Simulation summary

Calculations on hexagonal barium metasilicate (BaSiO3) (space group P63/mmc, hexagonal) with DFT-r2SCAN yield a density ρ of 5.49 g/cm³, an E_hull (compound itself excluded from the hull) of 191 meV per atom and a cohesive energy per atom of 6.10 eV atom⁻¹. In experiments on BaSiO3 (orthorhombic, P212121), the density is 4.399 g/cm³ (298 K).
With DFT-r2SCAN, we obtain for tetragonal Se4Y5Zn (space group I4/m, tetragonal) a density ρ of 5.64 g/cm³, an E_hull (compound itself excluded from the hull) of 0 meV per atom, a cohesive energy per atom of 4.95 eV atom⁻¹ and an electronic DOS g(E_F) of 0.30 per eV per atom.
Calculations on Mo8BS16Br3 (space group R32) with r2SCAN+rVV10 yield a density ρ of 4.50 g/cm³, an E_hull (compound itself excluded from the hull) of 10 meV per atom and a cohesive energy per atom of 4.78 eV atom⁻¹.
Calculations on β-manganese dioxide (space group P42/mnm, tetragonal) with DFT-r2SCAN yield a density ρ of 5.25 g/cm³ and a cohesive energy per atom of 4.98 eV atom⁻¹. In the lab, MnO2 (P42/mnm) shows a density of 5.026 g/cm³ (pyrolusite, specific gravity) and a cohesive energy of 4.4716 eV per atom (tetragonal, 0 K).